Calculated properties

1. Zr2AuGe2 in P4/mbm, (100) surface, 6.8 Å film: r²SCAN+SOC (remark: doubtful: it includes the strain energy of another functional's geometry) surface formation energy 1.61 J m⁻²
2. NiAsO4 in I41md, (110) surface, 13.2 Å film: DFT (PBEsol) work function 7.04 eV
3. Mo3Nb2Si10 in Fmmm, (010) facet, 8.0 Å slab: r²SCAN+SOC work function 4.38 eV
4. MgZn3Se3Te in Amm2, neutral Mg-on-Zn antisite (next to 2 Se and 2 Te), 32-atom cell, from the pure elements: PET-MAD-S 1.6 (machine-learned potential) formation enthalpy -0.92 eV
5. Ag5Se4 in I4/m, (101) facet, 11.8 Å slab: vdW-DF-C09 (remark: doubtful: it includes the strain energy of another functional's geometry) surface formation energy 0.06 J m⁻²
6. ScFeSi in P4/nmm, Os substituting for Fe, 1 in 8: DFT (PBEsol) ΔE_sub 0.34 eV
7. Mo2W3Nb in P4/mmm: DFT (r2SCAN) DOS within ~0.4 eV of EF 0.452 states/eV per atom
8. Co3Mn in I4/mmm, (100) facet, 6.9 Å slab: DFT (PBEsol) work function 4.70 eV